Calculated properties

Task: estimate the r2SCAN+rVV10 result for a surface Rh atom (bonded to 9 Rh, and to C of the adsorbate; 0.1 Å above the adsorbate-free surface's top heavy atom) beside reacted RuCp2 (split into C5H5Ru (on Rh) and C5H5 (on Rh)) on bare Rh(111) (coverage 1.01 per nm²) (remark: other products may be lower).
Answer: Rh-Rh bond length (min) 2.58 Å, upper end of the Rh–Rh bond-length range 2.74 Å and substrate–adsorbate bond distance d(Rh–C) 2.11 Å